First-principles data

Formula	Space group	System	Functional	Remark	Result
HfZrCuSi4	Cmcm	(001) surface, 3.7 Å thick layer	HISS	-	density of states N(E) averaged over approximately EF ± 0.2 eV 0.305 states/eV per atom
TiMnSb	Pnma	-	r²SCAN	doubtful	net spin moment 0.68 μB/atom
Ca2GeO4	Fddd	In_Ge, substituted fraction x = 1/4	PBEsol	-	calculated largest Eg near the Fermi energy 3.208 eV; calculated energy gap between occupied and unoccupied states 0.000 eV
Mn2Fe5Co	P-6m2	-	PBEsol	without LO-TO splitting	highest-frequency Γ mode without LO–TO splitting 326 cm^-1
BaAuO2	P63/mmc	S_O, substituted fraction x = 1/16	r2SCAN+D3(BJ)	-	substitutional energy 1.33 eV
CaPtGe	Imm2	Ni_Pt, substituted fraction x = 1/8	r²SCAN	-	lattice parameter a 4.316 Å; b lattice parameter 7.302 Å; lattice parameter c 7.450 Å; avg. dopant–NN distance (3 neighbors) 2.439 Å; relative change in mean atomic volume -1.031 %
ordered W0.2Mo0.8Ge2	Fmmm	-	r²SCAN	-	density of states N(E) averaged over approximately EF ± 0.4 eV 0.207 states/eV per atom
Al3PAsSb	C2221	(110) surface, 11.0 Å thick layer	r2SCAN+D3(BJ)	doubtful: it includes the strain energy of another functional's geometry	surface formation energy 1.47 J/m^2
Co2Pt2NiAl	-	film with its surfaces parallel to the (110) planes, roughly 8 Å in thickness, outermost Al sites occupied by Cu	PBEsol	-	work function 5.15 eV
NpP	Fm-3m	Ta substituting for Np, 1 in 16	PBEsol	-	lattice parameter a 5.477 Å; avg. dopant–NN distance (6 neighbors) 2.627 Å; relative change in mean atomic volume -2.383 %
ordered Cs0.5Rb0.5BrF	I4mm	Ba_Rb, substituted fraction x = 1/5	HSE06	-	substitutional energy -3.10 eV
PrTeCl	P4/nmm	Se_Cl, 25% Se-doped	PBEsol+SOC	doubtful	net μ_spin per cell 7.27 μ_B; largest single-site spin moment (m_max) 1.839 μ_B; max. abs. orbital moment on a single atom 1.769 μ_B
PtGeSb	P21/c	(010) surface, 9.7 Å thick layer	r²SCAN	-	density of states N(E) averaged over approximately EF ± 0.2 eV 0.439 states/eV per atom
Ta2TiNb12	I4/m	-	r²SCAN	-	density of states N(E) averaged over approximately EF ± 0.4 eV 1.381 states/eV per atom; E_mix (ref. TiNb4 and TaNb4, both I4/m) 0.852 meV per atom
NbSe2Cl2	P-1	2D slab, 1L nanosheet	HSE12	-	calculated bandgap 2.48 eV
HgSnSe	P3m1	(11-20) surface, 8.3 Å film	HSE06	-	calculated bandgap 1.69 eV
CdGeO3 perovskite	Pnma	(001) surface, 10.5 Å film	PBEsol	-	calculated bandgap 1.07 eV
PrBi2O4Br	P4/mmm	-	HSE06	-	largest single-site spin moment (m_max) 1.896 μ_B
SrLa3Ti4O12	Pmm2	N substituting for O (site 2 of 6), 1 in 24	r²SCAN	-	lattice parameter a 5.543 Å; b lattice parameter 7.848 Å; lattice parameter c 5.586 Å; avg. dopant–NN distance (2 neighbors) 1.944 Å; relative change in mean atomic volume -0.025 %
scheelite-type KRuO₄	-	rubidium atom occupying a potassium lattice site, 1 in every 4 substituted	PBEsol+DMFT	-	long-time d-shell moment in the paramagnet (maximum over sites) 0.590 μ_B; maximum equal-time d-shell moment 1.725 μ_B
ordered W0.5Mo0.5S0.25Se1.75	P3m1	neutral V_Mo (next to 6 Se), 36 atoms/cell	r2SCAN+D3(BJ)	-	average outward displacement of the defect's nearest neighbors 0.000 Å; maximum host-atom displacement 0.021 Å
PdZn7	Fm-3m	Co_Pd, substituted fraction x = 1/4	r²SCAN	doubtful	substitutional energy 1.31 eV
KRhSe2	P-3m1	(10-10) surface, 9.9 Å thick layer	HISS+SOC	-	electron affinity (EA) 3.34 eV
Ag2In4BiSbTe4	C222	-	r²SCAN	-	theoretical density 5.985 g cm⁻³; average nearest-neighbor distance 2.816 Å; lattice parameter a 6.535 Å; b lattice parameter 19.70 Å; lattice parameter c 6.536 Å; avg. distance from Sb to its 4 NNs 2.830 Å